Simulation summary

InScZnO4 [#160], (11-20) slab, film 5.1 angstroms in thickness; DFT (PBEsol); ⟨dNN⟩ 1.963 angstrom; geometric slab thickness excluding atomic radii 3.519 angstrom; minimum distance between any two atoms 1.885 angstrom
rock-salt ZrN [#225], (1 1 0) slab, film 6.4 angstroms in thickness; AM05; DOS within ~0.2 eV of EF 0.436 states/eV per atom
zinc-blende AlP, (1 1 0) slab, film 9.7 angstroms in thickness; DFT (LDA) (remark: doubtful: it includes the strain energy of another functional's geometry); surface energy 1.12 J m⁻²
KNa2AuO2 [Pnnm], (001) surface, 7.9 Å film; DFT (PBE); theoretical band gap 1.18 eV
TiV2C3 [Immm]; DFT (PBEsol); ρ 5.657 g/cm^3; ⟨dNN⟩ 2.076 angstrom; a 2.950 angstrom; b 4.180 angstrom; c lattice constant 8.847 angstrom; mean Ti–neighbor distance (6 nearest neighbors) 2.103 angstrom
CdHgBeTe3 [#156], (11-20) slab, film 8.9 angstroms in thickness; HSE06@PBE; EA 3.74 eV
wurtzite CdS; HSE06@PBE; theoretical direct gap Eg,dir 1.982 eV; vs experiment: band gap 2.42 eV (bulk)
rock-salt NaBr, (1 1 0) slab, film 8.4 angstroms in thickness; DFT (PBEsol); ⟨dNN⟩ 2.862 angstrom; geometric slab thickness excluding atomic radii 6.410 angstrom; minimum distance between any two atoms 2.840 angstrom
BiSbS3 [#8], freestanding sheet, number of layers: 2; PBEsol+D3(BJ); EA 5.12 eV
InGa2AlO6 [Cm], neutral Al-on-Ga antisite (4-fold site), 30-atom cell; DFT (PBE); average outward breathing displacement of the defect's nearest neighbours -0.077 angstrom; greatest distance moved by any host atom 0.089 angstrom
Mg3CdS4 [#160], In replacing Cd, 1-in-4 doping, with -1.5% equibiaxial strain parallel to (111); hybrid DFT (HSE06) (remark: doubtful); total spin moment per cell 0.957 μB
LaSbTe [#129], neutral Te vacancy, 24-site supercell, all Δμ = 0 relative to the elemental phases; PET-OMat-S (machine-learned potential); defect formation energy 2.26 eV
Ir2Cu [I4/mcm]; PET-OMAD-S (machine-learned potential); formation energy 0.39 eV atom⁻¹
Cs2SnBr2I4 [#139], Te replacing Br, on 1 of 8 sublattice sites; DFT (LDA) (remark: doubtful: the moment doesn't fit the electron count, so bands are partly filled on this k-mesh); total spin moment per cell 1.25 μB; maximum local spin moment 0.914 μB
cubic BaF2 [Fm-3m], La substituting for Ba, 1 in 8; AM05 (remark: doubtful); total spin moment per cell 0.111 μB; maximum local spin moment 0.016 μB
W2Mo [P-3m1], neutral Mo vacancy, 27-atom cell, Mo-rich; r2SCAN+SOC (remark: doubtful: it includes the strain energy of another functional's geometry); defect formation energy 3.34 eV
Hg [P63/mmc], (11-20) surface, 16.2 Å film; r2SCAN+D3(BJ)-ATM; surface energy 0.32 J m⁻²
Ga2GeSiO7 [#8], (0 1 0) slab, film 8.1 angstroms in thickness; PBE+D3(BJ); IP 7.53 eV
CdGeI4 [#6]; PBE+D3(BJ); atomic volume 35.4 Å3/atom
β-Ge3N4; PBE0@PBE; theoretical band gap 4.17 eV
GaAl2PAs2 [P3m1], (11-20) surface, 4.0 Å film; PBE0@PBE; theoretical direct gap Eg,dir 3.432 eV
MgBC [#187], (11-20) slab, film 8.5 angstroms in thickness; DFT (PBEsol); workfunction 3.41 eV
Fe2CoNi3 [C2]; DFT (PBE); a 4.362 angstrom; b 7.511 angstrom; c lattice constant 4.385 angstrom; ρ 8.585 g/cm^3; ⟨dNN⟩ 2.478 angstrom; lattice angle β of the conventional cell 111.0 deg
demicheleite-(Cl) (BiSCl) [#62]; LDA (VWN); theoretical band gap 1.70 eV; vs experiment: band gap 1.89 eV (SbSI type)